Within r²SCAN, from the Fermi surface, tetragonal Hg3Ca5 [I4/mcm] is found to have a mean plasma frequency of 2.84 eV.